DFT results

1. KSbS2 (space group C2/c, monoclinic): r2SCAN+rVV10 minimum optical phonon frequency at q = 0 52 cm-1, highest zone-centre phonon wavenumber with the longitudinal-optical (LO) correction 346 cm-1, mean infrared-active phonon frequency 108 cm-1
2. MoVFeO7 (space group P-1, triclinic): r2SCAN+U minimum optical phonon frequency at q = 0 53 cm-1
3. Ba2La4CuPtO10 (space group Cmmm): r2SCAN+U minimum optical phonon frequency at q = 0 75 cm-1
4. FeCu3Na4O8 (space group R-3m, rhombohedral): r2SCAN+U minimum optical phonon frequency at q = 0 180 cm-1
5. V2Ni2SrO8 (space group I4_1cd, tetragonal): r2SCAN+U minimum optical phonon frequency at q = 0 53 cm-1
6. TaFeLaCaO6 (space group Pc, monoclinic): r2SCAN+U minimum optical phonon frequency at q = 0 76 cm-1
7. AlNiTeO6 (space group Pc, monoclinic): r2SCAN+U minimum optical phonon frequency at q = 0 139 cm-1
8. VO (space group Pmmn, orthorhombic): r2SCAN+U minimum optical phonon frequency at q = 0 197 cm-1
9. ScCrB2O6 (space group R-3, rhombohedral): r2SCAN meta-GGA minimum optical phonon frequency at q = 0 217 cm-1
10. MnNiPr2O6 (space group P2_1/c, monoclinic): r2SCAN+U minimum optical phonon frequency at q = 0 85 cm-1
11. tetradymite (Bi2Te2S) (space group R-3m): r2SCAN+D4 minimum optical phonon frequency at q = 0 35 cm-1, highest zone-centre phonon wavenumber with the longitudinal-optical (LO) correction 228 cm-1, out-of-plane static dielectric constant 15.06
12. Mg2CdS3 (space group Fdd2): r2SCAN+rVV10 minimum optical phonon frequency at q = 0 42 cm-1, highest zone-centre phonon wavenumber with the longitudinal-optical (LO) correction 412 cm-1
13. MgMnTi2O6 (space group R3): r2SCAN+U minimum optical phonon frequency at q = 0 183 cm-1
14. Li4Ni3MnP4O16 (space group Pm, monoclinic): r2SCAN+U minimum optical phonon frequency at q = 0 109 cm-1
15. wurtzite ZnTe (space group P63mc): r2SCAN+rVV10 minimum optical phonon frequency at q = 0 41 cm-1, highest zone-centre phonon wavenumber with the longitudinal-optical (LO) correction 209 cm-1, mean infrared-active phonon frequency 182 cm-1
16. K2Te (space group Fm-3m, cubic): r2SCAN+rVV10 minimum optical phonon frequency at q = 0 112 cm-1, highest zone-centre phonon wavenumber with the longitudinal-optical (LO) correction 144 cm-1, Pekar factor 1/ε∞ − 1/ε_0 0.1237
17. FeIn3Ti2O10 (space group P21): r2SCAN+U minimum optical phonon frequency at q = 0 70 cm-1
18. LaO3 (space group Cmcm, orthorhombic): r2SCAN meta-GGA minimum optical phonon frequency at q = 0 64 cm-1
19. Mn3PaO6 (space group P1): r2SCAN meta-GGA minimum optical phonon frequency at q = 0 127 cm-1
20. Au2BaGeSe4 (space group C222_1, orthorhombic): r2SCAN+rVV10 minimum optical phonon frequency at q = 0 24 cm-1, highest zone-centre phonon wavenumber with the longitudinal-optical (LO) correction 276 cm-1, largest eigenvalue of the static dielectric tensor 14.7
21. pyrochlore Sn2Gd2O7: r2SCAN meta-GGA minimum optical phonon frequency at q = 0 62 cm-1
22. Nb2CoMg2O8 (space group C2/c, monoclinic): r2SCAN+U minimum optical phonon frequency at q = 0 105 cm-1
23. AlGeTe3 (space group R-3, rhombohedral): r2SCAN+rVV10 minimum optical phonon frequency at q = 0 67 cm-1, highest zone-centre phonon wavenumber with the longitudinal-optical (LO) correction 303 cm-1, out-of-plane static dielectric constant 7.11
24. GaScO3 (space group Pna2_1, orthorhombic): r2SCAN+rVV10 minimum optical phonon frequency at q = 0 96 cm-1, highest zone-centre phonon wavenumber with the longitudinal-optical (LO) correction 793 cm-1
25. RbCr3O8 (space group C2/m): r2SCAN+U minimum optical phonon frequency at q = 0 56 cm-1
26. Pb4RhLi (space group I4/mcm, tetragonal): r2SCAN+rVV10 minimum optical phonon frequency at q = 0 38 cm-1, ω_max(Γ) without LO-TO splitting 258 cm-1
27. BiSb2Se3 (space group P-3m1, trigonal): r2SCAN+rVV10 minimum optical phonon frequency at q = 0 16 cm-1, ω_max(Γ) without LO-TO splitting 198 cm-1
28. V3K2O8 fresnoite: r2SCAN+U minimum optical phonon frequency at q = 0 42 cm-1
29. V2Mg2CuO8 (space group P2_1/c, monoclinic): r2SCAN+U minimum optical phonon frequency at q = 0 116 cm-1
30. Hf5Ga2C3 (space group R-3m): r2SCAN meta-GGA minimum optical phonon frequency at q = 0 49 cm-1, ω_max(Γ) without LO-TO splitting 623 cm-1
31. HfGeS3 (space group Pnma): r2SCAN+rVV10 minimum optical phonon frequency at q = 0 28 cm-1, highest zone-centre phonon wavenumber with the longitudinal-optical (LO) correction 346 cm-1
32. Zr6MgO12 (space group R-3, rhombohedral): r2SCAN+rVV10 minimum optical phonon frequency at q = 0 -98 cm-1, ω_max(Γ) without LO-TO splitting 633 cm-1